| compound | space group | method | result |
|---|---|---|---|
| CaHgBi | P63mc | r2SCAN meta-GGA | net magnetic moment 0.00 μB/atom |
| BeIn2S4 | No. 227 | r2SCAN meta-GGA | theoretical band gap 1.73 eV |